[a mean-field microkinetic model on r2SCAN+rVV10//rev-vdW-DF2 (worse than guessing on published processes)] two-step Ir-on-Ir(111) thermal ALD (pulse order [CpIr(CO)2] → H2O2), doses: 10 Pa for 2 s then 100 Pa for 10 s, with 5 s purges (remark: this model missed its lab check; the precursor already loosens a ligand as it lands; the model has no sink for the precursor's carbon, so any that stays limits growth; no growth of Ir, with solid IrO2 favoured; that may be false, as this functional puts deposition too far uphill): net Ir deposition per ALD cycle at 200 °C = 0.00 atoms/nm²
[LAK ΔSCF on r2SCAN geometries] amorphous oxide with a metal composition of In:Ga:Zn = 2:3:1, O atom (neighbours Ga at 1.81 Å (which has 4 O), Zn at 1.90 Å (4 O), Zn at 2.00 Å (3 O); 3.02 Å from the defect) at an O vacancy (charge 0; the missing O was bonded to 2 In, 1 Ga and 1 Zn; nearest metals Zn at 1.4 Å, In at 1.8 Å, In at 2.3 Å, Ga at 2.7 Å and Ga at 3.8 Å) (remark: not checked against measurements; a learned potential made the glass): O 1s core-level binding energy shift relative to the O average in the defect-free film = -0.29 eV
[r2SCAN+rVV10] OH-terminated α-Al2O3(0001) with 15.3 bridging OH nm⁻², band of the O-H stretch of weakly hydrogen-bonded OH bonded to two Al (2 modes per cell) at the reacting site before the step O-H* + (O)2MoF4* → (O)3MoF3* + HF (earlier: MoF6 binds at O-H and loses F as HF, then the grafted group loses F as HF to another O-H), slab model with a cell area of 1.4 nm² (remark: such values missed their lab check in r2SCAN+rVV10): intensity-weighted mean harmonic frequency = 3797 1/cm, ν̃_harm with H replaced by ²H = 2764 1/cm
[DD-PBE0 on HSE06 geometries] bixbyite In2O3 (Ia-3), Ga on In's site next to N on O's site, charge +2, spin 1/2, on the In site with 6 O at a mean 2.19 Å, about C1 symmetry, nucleus: In with 5 O at 2.10 to 2.17 Å, 3.04 Å from the atom with the most spin (remark: the isotropic part lacks core polarization): isotropic hyperfine coupling constant a_iso for ¹¹⁵In = -22.5 MHz, anisotropic ¹¹⁵In hyperfine interaction constant b (A∥ = a + 2b) = 3.87 MHz
[LAK on r2SCAN geometries] amorphous In-Ga mixed oxide with a molar In-to-Ga ratio of 1:5, O atom (bonded to 3 Ga; 3.55 Å from the defect) at interstitial H (charge -1; as a hydroxyl; nearest metals Ga at 2.4 Å, Ga at 2.6 Å, Ga at 2.7 Å, Ga at 2.7 Å and Ga at 2.8 Å) (remark: such values missed their lab check; a learned potential made the glass; metals trap two of the electrons, and in HSE06 such forms are almost never as stable as charge +1): ¹⁷O NMR quadrupolar coupling parameter C_Q = 3.97 MHz
[rev-vdW-DF2] unmodified platinum (111), ordered monolayer of the phosphonic acid C12H27O3P (R-PO(OH)2 → RPO3* + H2, R = dodecyl), 3.75 molecules per square nanometre, with 1 in the computational cell (remark: this kind of calculation missed its lab check; such tilts were far too large): polar angle of the tail axis measured from the substrate normal = 48 deg
[r2SCAN ΔSCF on r2SCAN+rVV10 geometries] Ru(0001) (clean surface), N atom (bonded to 2 C and Hf) of intact adsorbed Hf(NEt2)4, adsorbate coverage of 0.63 per nm² (remark: not checked against measurements): initial-state part of the N 1s shift (relative to N bonded to 2 C and Hf in gaseous Hf(NEt2)4, after adding the adsorbate-free surface's work function) = 1.82 eV
[r2SCAN] interfacial diffusion of Pd along the N-terminated Cu(111)–TiN(111) coincidence boundary, lattices matched 4:3 by surface cells, in-plane rotation 30°, TiN lattice strained to fit by -2.4% and -2.4% (remark: this method missed its lab check; an idealized interface): ΔE_seg (reference: most stable solute site in bulk Cu, negative = segregation favored) = 0.01 eV
[r2SCAN] amorphous In-Zn mixed oxide with a molar In-to-Zn ratio of 1:1, O atom (bonded to 3 In and 1 Zn; 3.23 Å from the defect) at an O vacancy with one H 4.2 Å away (charge +1; as H on metal; the missing O was bonded to 3 In and 1 Zn; the metals nearest to the vacant site are In at 2.0 Å, In at 2.3 Å, In at 2.5 Å, Zn at 2.6 Å and Zn at 2.6 Å) (remark: such values missed their lab check; a learned potential made the glass): ¹⁷O NMR quadrupolar coupling parameter C_Q = 2.19 MHz, EFG asymmetry parameter η = 0.86
[transition-state theory on CCSD(T)//PBE0-D3(BJ)] gas-phase reaction FeCp2 + NH3 → FeCp(NH2) + CpH (remark: not checked against measurements; a large T1 diagnostic; the products need a change of spin; the barrier from the reactants' complex may be much higher): decadic logarithm of the rate per molecule (s⁻¹) at T = 200 °C with 100 Pa of the co-reactant = -27.2
[RPBE ΔSCF on r2SCAN+rVV10 geometries] clean C54-TiSi2(001) slab, surface Ti atom (bonded to 8 Si, and to F of the adsorbate; 0.1 Å above the adsorbate-free surface's top heavy atom) beside reacted SiMe3F (split into C3H9Si (on Si and Ti) and F (on Ti)), adsorbate coverage of 0.64 per nm² (remark: its lab check passed, but had no case like this; the thin slab distorts; the surface is metastable, as it has a lower form; its calibration, in a metal, may not carry over; other products may be lower): binding energy of the Ti 2p3/2 photoemission line (zero at the Fermi level, calibrated using one measured line) = 454.47 eV
[r2SCAN molecular dynamics] initially bare monoclinic HfO2(-111), after adding 10.7 HF per nm², one impact of a neutral 25 eV Ar atom, incident along the normal, aimed at a point 0.1 Å from the highest Hf atom, on a line that passes 1.08 Å from F 1.5 Å above the top and 1.79 Å from F 0.9 Å above the top, slab at 0 K, depths below the host's highest atom, negative above it (remark: the total energy wasn't well conserved; one trajectory, not a mean): kinetic energy (KE) of the bombarding particle after 1.2 fs = 25.01 eV, kinetic energy (KE) of the bombarding particle after 7.1 fs = 24.90 eV, kinetic energy (KE) of the bombarding particle after 13 fs = 23.65 eV, kinetic energy (KE) of the bombarding particle after 19.1 fs = 18.23 eV, kinetic energy (KE) of the bombarding particle after 27.3 fs = 10.30 eV, kinetic energy (KE) of the bombarding particle after 34.1 fs = 2.05 eV